Calculated properties

| compound | case | functional | remark | result |
|---|---|---|---|---|
| pristine (110) face of RuAl | ordered monolayer of the phosphonic acid C11H25O4P (R-PO(OH)2 → RPO3H* + ½ H2, R = 11-hydroxyundecyl) | BEEF-vdW on rev-vdW-DF2 geometries | not checked against measurements; r2SCAN+rVV10's magnetism here may be an artefact; a small difference, which magnifies errors | ΔE per added molecule (3.19 → 3.99 molecules/nm², ΔE < 0 favorable) -1.7 eV |
| dissociation of adsorbed SiH4 into adsorbed SiH3 and H on the I-covered, Si-terminated Mo3Si(110) surface (6.7 I nm⁻²) | supercell area of 1.35 nm² | RPBE//rev-vdW-DF2 | the layer rearranges into a higher form than its reference, and a lower one may exist | reverse activation barrier from the separately adsorbed products 0.52 eV; apparent activation barrier, referenced to the gas-phase reactant 1.61 eV |
| α-cristobalite SiO2(101) with 4.9 single silanols per nm² | reaction O-Si(OMe)3* + H2O → O-Si(OH)(OMe)2* + MeOH (co-reactant's ligand exchange; following O-H* + Si(OMe)4 → O-Si(OMe)3* + MeOH; the grafted Si is bonded to one O of the surface), 1.63 nm² cell | r2SCAN+rVV10 | - | theoretical pre-reaction bandgap of the thin slab with surface states included 6.24 eV; theoretical HOMO–LUMO gap of the thin slab after reaction (including surface states, any gaseous by-product removed) 6.27 eV |
| SiH3SiHSiH3 adsorbed at 2.4 (CH3)3CN nm⁻² precoverage on the Si-terminated tetragonal MoSi2(112) surface | supercell area of 1.65 nm² | rev-vdW-DF2 | this method missed its lab check on clean surfaces; the layer rearranges into a higher form than its reference, and a lower one may exist | formation energy with SiH4(g) and H2(g) as reference states -0.47 eV |